Computed values

MACE-MPA-0 (machine-learned potential) predicts that SnC3Si20 (P3m1) (remark: doubtful: the cell and its end members may not have kept one structure) has an energy of mixing from SnSi5 and CSi5 in the P3m1 structure of 0.055 meV/atom.